Simulation summary

Ta3Ru3Pd2 (Pmmm), (100) in-plane biaxial strain of -0.75%
functional: PET-OMat-S (machine-learned potential)
energy relative to the unstrained cell: 2.015 meV/atom
mean in-plane stress, positive in tension: -2.766 GPa

monoclinic yttrium orthoniobate, (010) in-plane biaxial strain of -2.25%
functional: PBEsol
energy relative to the unstrained cell: 14.18 meV/atom
mean in-plane stress, positive in tension: -8.414 GPa

Ta4AuC2Sb (P-6m2)
functional: PBEsol
volume: 15.0 Å³ per atom

MnFePtNi5 (Amm2), uniaxially strained by +1% along [100]
functional: HSE06
net moment: 1.44 μB per atom

ZrRuFePb (F-43m)
functional: SevenNet-0 (machine-learned potential)
volume: 17.0 Å³ per atom

Ti6NiAl (Pm-3), (001) in-plane biaxial strain of +1%
functional: HSE06
computed band gap: 0.00 eV

Y2ScAlN4 (C2/m), uniaxially strained by +1% along [010]
functional: PBEsol
longest distance from Y to its first shell of neighbours: 2.384 Å
mean transverse strain: -0.269 %

W3Si5C8 (P3m1)
functional: vdW-DF2
density of states within about 0.4 eV of the Fermi level: 0.366 states/eV per atom

AgCu7 (Fm-3m)
functional: LDA
volume: 11.7 Å³ per atom

V5Co (Cmmm), -0.75% biaxial strain in the (001) plane
functional: r2SCAN
longest distance from Co to its first shell of neighbours: 2.559 Å
strain normal to the (001) plane: 1.072 %

PdNiInSn (P4mm), under uniaxial strain of -3.6% in the [001] direction, other dimensions fixed
functional: LDA
density of states within about 0.2 eV of the Fermi level: 0.368 states/eV per atom
mean Fermi velocity: 6.762 10⁵ m/s

NbCrW (P-4m2)
functional: PET-OMat-S (machine-learned potential)
remark: without LO-TO splitting
top optical phonon: 354 cm⁻¹

Ag3HfF7 (R3m)
functional: r2SCAN
volume: 13.9 Å³ per atom

Ca4P2BrI (R-3m)
functional: PET-MAD-S 1.6 (machine-learned potential)
energy of formation: -1.77 eV per atom

Ga7N5P2 (R3m)
functional: r2SCAN
volume: 13.7 Å³ per atom

UCoGa (P-62m), +2.4% biaxial strain in the (0001) plane, other dimensions held
functional: r2SCAN
remark: doubtful
density of states within about 0.2 eV of the Fermi level: 0.700 states/eV per atom
spin polarisation near the Fermi level: 8.77 %
largest spin moment on one atom: 1.933 μB
energy relative to the unstrained cell: 13.95 meV/atom
mean in-plane stress, positive in tension: 5.340 GPa

B2ClBr5 (Pm), 2 GPa
functional: DSH
computed smallest direct gap: 6.627 eV

BaMgSbH (P4/nmm)
functional: PBEsol
bulk modulus: 35 GPa

Hf3TiSe8 (R-3m), at the lattice parameters of Hf3ZrSe8
functional: HSE06+D3(BJ)
computed band gap: 0.94 eV

Y2ZrIr3 (P4/mmm), (001) in-plane biaxial strain of -2%
functional: r2SCAN
lattice constant a: 3.217 Å
lattice constant c: 10.92 Å
density: 12.43 g/cm³
mean distance to the nearest neighbour: 2.855 Å
shortest distance from Zr to its first shell of neighbours: 2.789 Å
longest distance from Zr to its first shell of neighbours: 2.789 Å

RbIrBiO6 (P312)
functional: SCAN
density of states within about 0.2 eV of the Fermi level: 0.806 states/eV per atom
largest spin moment on one atom: 0.000 μB

ScNiGa (P-62m)
functional: PBEsol
remark: doubtful
density of states within about 0.2 eV of the Fermi level: 0.730 states/eV per atom

Hf3Pd2In3 (P-62m)
functional: HSE03
volume: 20.2 Å³ per atom

tetragonal caesium lead bromide, uniaxially strained by -3% along [001]
functional: r2SCAN+D3(BJ)
remark: doubtful: the result may have an error that comes from the set-up or the analysis
mean electron mass: 0.26 electron masses

LiRu3C (Pm-3m), at the lattice parameters of LiFe3C
functional: SevenNet-l3i5 (machine-learned potential)
longitudinal speed of sound in a polycrystal: 9.220 km/s
transverse speed of sound in a polycrystal: 3.959 km/s
elastic Debye temperature: 604.0 K

Rb3Nb2S11 (C2/c)
functional: r2SCAN
remark: doubtful: the differences between the cells may be largely numerical noise or rounding
mean electron mass: 3.77 electron masses

SrRuTeO6 (P312)
functional: r2SCAN+SOC
largest spin moment on one atom: 1.522 μB
largest orbital moment on one atom, in size: 0.030 μB

CdZnTe2 (Pna21), uniaxially strained by -1.2% along [001]
functional: PBEsol
hole mass (harmonic mean over directions): 0.185 m_e
energy relative to the unstrained cell: 1.045 meV/atom
uniaxial stress, positive in tension: -0.848 GPa

ZnIrBr6 (R-3)
functional: PBEsol
computed band gap: 0.00 eV

stannite-type Cu2ZnSiTe4, (110) in-plane biaxial strain of +3%
functional: HSE06
lattice constant a: 6.034 Å
lattice constant c: 12.34 Å
density: 5.412 g/cm³
mean distance to the nearest neighbour: 2.593 Å
shortest distance from Te to its first shell of neighbours: 2.557 Å
longest distance from Te to its first shell of neighbours: 2.759 Å
expt.: unstrained Cu2ZnSiTe4 (stannite, I-42m): density = 5.77 g/cm³ (300 K, X-ray); unstrained Cu2ZnSiTe4 (tetragonal, I-42m): a = 5.972 Å

Al3B5Sb5As3 (P3m1)
functional: PBEsol
energy of formation: 0.28 eV per atom

TiCr2AlC2 (P63/mmc), at 20 GPa
functional: PBEsol
density of states within about 0.4 eV of the Fermi level: 0.648 states/eV per atom
largest spin moment on one atom: 0.000 μB